Calculated properties

an O vacancy with 2 N in place of 2 O beside it near the interface of amorphous HfO2 on amorphous In2O3, 5.4 Å into the amorphous HfO2 from interface 1 by r²SCAN (remark: one site in one model; one charge is only metastable; a nearby site is lower; a lower state of another sort isn't counted; the defect moves or rebonds away from this site; includes a wider rearrangement of the stack; an unsure charge correction; the same calculation in HSE06 missed its lab check) → transition level above valence band of amorphous In2O3 (+4/+3) 3.03 eV